BaSnZnSb2 (Cmc21, #36) by HSE03 => mean atomic volume 31.7 Å³ per atom
BaRh2GeAs (I4mm, #107), under biaxial strain of +3% in the (001) plane, other dimensions fixed by r2SCAN => lowest q = 0 optical phonon frequency ν_opt (minus sign if imaginary) 66.26 cm⁻¹
ordered SiSe0.5S1.5 (P-3m1, #164) by r2SCAN+D4 => mean atomic volume 19.2 Å³ per atom
rhombohedral LaFeO3 (R-3c), +2.4% biaxial strain in the (0001) plane by PBEsol => magnetic moment per atom 0.62 μB per atom [expt.: unstrained LaFeO3 (orthorhombic perovskite, Pnma): saturation moment per atom 0.0088 μB (single crystal, in a saturating field, weak ferromagnetic moment of canted antiferromagnet)]
Zr5Zn (P-62m, #189), strained +1.5% in shear between [1-100] and [11-20] by v2-sregTM => density of states N(E) averaged over approximately EF ± 0.2 eV 0.951 states/eV per atom
W2Au3Zn (P4/mmm, #123) by PBEsol => incompressibility 213 GPa
Ga3Al4P6Bi (R3m, #160) by PBEsol => incompressibility 76 GPa
KTe (Pbam, #55), (001) biaxial strain, ε = -1.6% by PET-MAD-S 1.6 (machine-learned potential) => ΔE vs. the undeformed cell 2.064 meV per atom, mean in-plane stress (negative in compression) -0.595 GPa
ordered SrAs0.25P2.75 (P1, #1) by HSE06 => lowest q = 0 optical phonon frequency ν_opt (minus sign if imaginary) 30.07 cm⁻¹
MgLaAuGe2 (I-4m2, #119) by PET-MAD-S 1.6 (machine-learned potential) => incompressibility 76 GPa
GeAs2Te4 (R-3m) by GW (G0W0@r2SCAN) (remark: doubtful) => calculated lowest direct bandgap 0.495 eV
Ta2Nb3VAsP5 (Cm) by vdW-DF3-opt2 (remark: doubtful: it includes the strain energy of another functional's geometry) => mixing enthalpy with respect to Cm Ta2Nb4AsP5 and Cm Ta2V4AsP5 14.97 meV per atom
TlMgZnBO3Br2 (R3) by r2SCAN => CBM effective mass 0.54 m0
Fr2Rb2CuAg3Te4 (Cm, #8) by PBEsol => formation enthalpy -0.57 eV per atom
ZrPt8 (I4/mmm, #139), at the lattice parameters of WPt8 by PET-OMat-S (machine-learned potential) => lowest q = 0 optical phonon frequency ν_opt (minus sign if imaginary) 98.42 cm⁻¹
ordered AlP0.2Sb0.8 (I-4, #82), (001) biaxial strain, ε = +1.2% by PBEsol => mean atomic volume 27.6 Å³ per atom